Calculated properties

r2SCAN+rVV10 run on TiPb2O5 in Pbam finished: calculated electronic band gap = 1.37 eV
r2SCAN+rVV10 run on Ba5Bi2O2 in P4/mmm, (110) surface finished: surface formation energy = 0.63 J/m²
r2SCAN+rVV10 run on SnMoO3 in P21/c finished: formation energy = -1.85 eV atom⁻¹
BEEF-vdW against the same mixture relaxed again run on V3NaO6 in P63/m, compare: mixture finished: formation energy from competing phases (BEEF-vdW) = 47 meV/atom